Simulation summary

LiB38N38 [P-3] by r2SCAN+rVV10 => calculated band gap 0.96 eV
InGaN2 [Pna21] by r2SCAN+rVV10 => shear modulus 79 GPa, Young's modulus 206 GPa
Cu3Ga4Se8 (101) surface [P-4] by r²SCAN => adsorption energy of whole H2O in r2SCAN -1.08 eV
Y2O2(O2) [C2/m] by HSE => calculated least direct gap 5.91 eV
hafnium carbodiimide [Pbcn] by r2SCAN+rVV10 => volume 15.0 Å³ per atom
Ta2VN3 [P-62m] by r²SCAN => largest atomic moment 0.47 μB, magnetisation 0.00 T, size of the spin polarisation at Fermi level 0.00 %, lead of parallel spins over the best other order -12.4 meV per magnetic atom
TcPt4 [I4/m] by r²SCAN => density 19.45 g/cm³, cohesive energy 5.91 eV/atom, states at Fermi level 0.811 per eV per atom
Ti2Au3C [P63/mmc] by r²SCAN => net moment 0.00 μB per atom
Ca4Al2Sb2Se3 [P63/mmc] by r²SCAN => density 3.85 g/cm³, energy above competing phases 24 meV/atom, cohesive energy 4.07 eV/atom
LaGeSbO6 [P312] by r2SCAN+U ΔSCF, scaled to measurement => estimated energy of Ce³⁺'s lowest 4f-5d absorption 3.75 eV
Hf4Sn2N3 [Cmcm] by r²SCAN => net moment 0.00 μB per atom
Cd2Sn2SbAs3 [C2] by r2SCAN+rVV10 => volume 29.5 Å³ per atom
Mg8Cd15Zn8PdO32 (110) surface [C2/m] by r²SCAN => surface energy 0.79 J/m²
CsSc18As12Te9 [P-62m] by r²SCAN => calculated band gap 0.00 eV
Al2Te3 [P61], Sb on Te's site by r2SCAN+rVV10, against HSE06's band edges => defect's donor level, below the conduction-band bottom 1.58 eV, defect's acceptor level, above the valence-band top 1.22 eV, defect's deepest level, from the nearer band edge 0.80 eV, peak energy of the acceptor's emission 1.00 eV, defect's classical barrier to capture 1.15 eV
Ba2PtO2 [I4/mmm] by r²SCAN => net moment 0.00 μB per atom